First-principles data

Crystal  Symmetry  Case  measured  Theory  Remark  Result
W2ZnO4  Fd-3m  (111) biaxial strain, ε = -0.75%  -  HISS  -  mean atomic volume 10.8 A^3/atom
PbLa2SnO6  R3  -  -  MACE-MPA-0+D3(BJ) (machine-learned potential)  without LO-TO splitting  top zone-centre optical mode 541 1/cm
K2TlBiI4Br2  P1  -  -  DFT-PBEsol  -  lowest zone-center optical phonon frequency (negative if imaginary) 25.71 1/cm; relative permittivity εr (electronic contribution, averaged over directions) 4.802; static refractive index n(0) averaged over directions 2.191
Al2VAsO8  F-43m  -  -  DFT-r2SCAN  -  E_form -2.31 eV per atom
Pb4SnS3Se2  Imm2  -  -  DFT-r2SCAN  -  lowest zone-center optical phonon frequency (negative if imaginary) -119.8 1/cm
CrCo2Al  Fm-3m  -1% biaxial strain in the (001) plane  unstrained CrCo2Al (Fm-3m): saturation moment per atom = 0.388 μB  PBEsol+SOC  -  magnetic moment 0.75 Bohr magnetons per atom
PtInSi  F-43m  -  -  SG4  -  mean atomic volume 18.9 A^3/atom
ScCa2BiO6  R3  -  -  DFT (LDA)  -  calculated band gap Eg 2.13 eV
lanthanum yttriate  P3m1  1:1 superlattice  -  DFT-r2SCAN  -  density 6.100 g/cm3; mean nearest-neighbour distance 2.328 Å; lattice parameter a 3.803 Å; lattice constant c 5.995 Å; average distance from La to its 7 nearest neighbors 2.491 Å; average distance from Y to its 7 nearest neighbors 2.430 Å
MnGaGe  P4/nmm  (100) biaxial strain, ε = -1.2%  -  DFT-PBEsol  -  calculated band gap Eg 0.00 eV
Cs3NaMoWO8  P3m1  -  -  PET-OMat-S (machine-learned potential)  -  mean atomic volume 21.8 A^3/atom
Gd3YIr6Ga2  R3m  -  -  SevenNet-l3i5 (machine-learned potential)  -  Hill shear modulus 41.96 GPa; E_VRH 116.1 GPa; highest Γ-point phonon frequency of the simulation cell 227.7 1/cm; ΔH_mix relative to Y2Ir3Ga (R-3m) and Gd2Ir3Ga (R-3m) 0.352 meV per atom; Hill-averaged Poisson ratio 0.383; isotropic aggregate VP 3.978 km/s
VSi  P213  -  -  DFT-r2SCAN  without LO-TO splitting  top zone-centre optical mode 474 1/cm
BaTa2F6  P-31m  -  -  PET-MAD-S 1.6 (machine-learned potential)  doubtful: it relaxed to a cell whose proportions differ from the given one's by over 8%  E_form -2.89 eV per atom
strontium tin oxide  Cmcm  -  SrSnO3 (perovskite, Pnma): optical gap = 4.06 eV  N12  -  calculated band gap Eg 2.49 eV
Y2TeSeF2  C2/m  (010) biaxial strain, ε = +1%  -  DFT-r2SCAN  -  calculated band gap Eg 1.13 eV